Calculations on BaMo₂Se₃W [P2₁/m] with r²SCAN yield an average distance between Mo and its 10 nearest neighbours of 2.705 angstrom and an average distance between W and its 10 nearest neighbours of 2.703 angstrom.